DFT results

Compound & Symmetry & System & Functional & Result \\
\hline
γ-InSe & R3m & interstitial gold atom & DD-RSH-CAM & distance between Au and its nearest neighbor Se in the +1 charge state 2.41 angstrom; distance between Au and its nearest neighbor In in the -1 charge state 2.76 angstrom \\
antimonselite (Sb2Se3) & - & gold substituting for antimony, 4c Wyckoff site, 6 Se neighbors, mean distance 2.95 Å & HSE06 & distance between Au and its nearest neighbor Se in the -2 charge state 2.47 angstrom; Au dopant offset from the lattice site at q = -2 1.62 angstrom \\